First-principles data

Mn3Fe3GaSi (space group R3m), +0.5% strain applied along the [0001] axis / DFT-PBE (remark: doubtful) / net magnetic moment μ: 0.51 Bohr magnetons per atom
Ta2WGe6 (space group C222), -3% strain applied along the [100] axis / DFT-PBE / maximum distance from W to its first-shell neighbors: 2.932 Å / mean lateral strain ε_lat: 0.633 %